We ran HSE06 on r2SCAN geometries on an O atom (bonded to 1 In and 2 Ga; 3.89 Å from the defect) at an O vacancy (charge 0; the missing O was bonded to 1 In, 1 Ga and 1 Zn; nearest metals In at 1.7 Å, Zn at 2.0 Å, Ga at 2.1 Å, Zn at 2.8 Å and Ga at 3.1 Å) in a-InGaZnO<sub>4</sub> (cooling rate 3 K/ps) (remark: such values missed their lab check; a learned potential made the glass; it may ionize in a larger cell) and found that its nuclear quadrupole coupling constant C_Q of ¹⁷O is 3.84 MHz.